According to r2SCAN, fergusonite gadolinium niobate ([010] axis strained uniaxially by +1%) has a magnetic moment of 1.17 μ_B/atom.
At the r2SCAN level, ordered Hf0.25Ti0.75Se2 (space group C2/m, no. 12) (P = 2 GPa) shows a longest Se bond length in the first coordination shell of 2.664 angstrom and a volume change of -3.050 %.
At the PET-OMat-S (machine-learned potential) level, InAg2Gd (space group P4/mmm, no. 123) (67% unlike-species pairs, P4/mmm ordering) shows a formation energy per atom of -0.23 eV atom⁻¹.
At the HSE06+D3(BJ) level, Pt3SnTe8 (space group P-3m1, no. 164) (+2% (0001) biaxial strain) shows a calculated VBM–CBM gap of 0.00 eV.
According to B3LYP, SrRuFeO6 (space group P-31c) has a maximum spin magnetic moment on a single atom of 2.592 μ_B.
At the r2SCAN level, SnBa4Br10 (space group I4/m, no. 87) shows an electron effective mass m* of 1.43 m0.
According to r2SCAN, CuAlTe2 (space group I-42d) (-0.8% uniaxial strain along [100]) has an energy relative to the unstrained structure of 0.277 meV/atom and an applied uniaxial stress (σ > 0 for tension) of -0.233 GPa.
At the PBEsol level, Cu2SiSe2S (space group Cmc21) shows an electron effective mass m* of 0.13 m0.
At the r2SCAN+D3(BJ) level, TiAg2Cl6 (space group R-3, no. 148) (remark: doubtful) shows an electron effective mass m* of 1.98 m0.
According to PBEsol, Ru3CoMn2Ca3As6 (space group F222, no. 22) has a formation energy per atom of -0.59 eV atom⁻¹.
According to r2SCAN, Ni4Co2FeMn (space group Pmm2, no. 25) (-4.5% biaxial strain parallel to (001), zero out-of-plane strain) has a density of states within about 0.2 eV of the Fermi energy of 0.610 states/eV per atom, a spin polarisation in the vicinity of the Fermi level of -50.48 %, a maximum spin magnetic moment on a single atom of 3.414 μ_B, an energy relative to the unstrained structure of 69.00 meV/atom and an average in-plane stress (tensile positive) of -24.99 GPa.
According to r2SCAN+SOC, AlB2-type titanium diboride has a density of states within about 0.2 eV of the Fermi energy of 0.134 states/eV per atom.
According to HSE06, SnNb3Ge5 (space group C2, no. 5) has a density of states within about 0.2 eV of the Fermi energy of 0.344 states/eV per atom.
At the PBEsol level, ordered Cd0.25Zn0.75Se0.5Te0.5 (space group Pmm2, no. 25) shows a transverse wave speed cT in a polycrystalline solid of 1.971 km/s and a Debye temperature from elastic constants of 220.5 K.
At the HSE06 level, SnPbMg2Se2Te2 (space group P3m1) (-3% biaxial strain in the (0001) plane, other dimensions held) shows a calculated VBM–CBM gap of 1.25 eV.
According to HSE06, Cu5Co3 (space group Pmm2, no. 25) has an atomic volume of 12.1 Å³ per atom.
According to HSE06, B7P3As2Sb2 (space group R3m) has a calculated VBM–CBM gap of 0.73 eV.
At the r2SCAN+rVV10 level, NiCoCl6 (space group P-31m, no. 162) ([0001] axis strained uniaxially by +3%) (remark: doubtful: the average over energy may be far from the value at the Fermi level itself, and can even change the other way) shows a density of states within about 0.2 eV of the Fermi energy of 0.479 states/eV per atom.
According to PBEsol, GaMn3 (space group Fm-3m, no. 225) (remark: not the ground state) has an atomic volume of 11.3 Å³ per atom.
At the PBEsol level, CaInAsS (space group R3m) shows a formation energy per atom of -0.95 eV atom⁻¹.
According to PBEsol, ZnLiNaSe2 (space group P3m1, no. 156) has a Debye temperature from elastic constants of 270.7 K.
According to r2SCAN, Mg2Pb2ZnSe5 (space group Imm2) has an electron effective mass m* of 0.58 m0.
At the HISS level, Pt5Mn3 (space group P2/m, no. 10) (+1% biaxial strain parallel to (001), zero out-of-plane strain) shows a magnetic moment of 0.00 μ_B/atom.
At the PBEsol level, AlNaCs2I6 (space group P-3m1, no. 164) shows a calculated min. direct gap of 1.886 eV.